{"compound": "melt-quenched amorphous InGaZnO4 (quench rate 3 K/ps)", "system": "O atom (bonded to 2 In and 1 Ga; 3.99 Å from the defect) at an O vacancy with one H 3.7 Å away (charge -1; as H on metal; the missing O was bonded to 1 In, 1 Ga and 2 Zn; the metals nearest to the vacant site are Ga at 1.2 Å, Ga at 1.7 Å, Ga at 2.8 Å, Zn at 3.0 Å and In at 3.3 Å)", "method": "r2SCAN meta-GGA", "remark": "not checked against measurements; a learned potential made the glass; it may ionize in a larger cell; metals trap two of the electrons, and in HSE06 such forms are almost never as stable as charge +1; without the cell's charged background, about 0.2 eV higher per unit of positive charge; with the core hole its sign may differ", "initial-state O 1s binding-energy shift (relative to its element's mean in the defect-free film) [eV]": -0.39, "initial-state O 1s binding-energy shift (relative to the same atom without the defect) [eV]": 0.10}